Calculated properties

compound & symmetry & case & functional & volume [Å³ per atom] \\
\hline
C14N2H6SeS & P1 & under 3 GPa pressure & rVV10 & 10 \\
MnFe2Al & P4/mmm & - & DFT (LDA) & 11 \\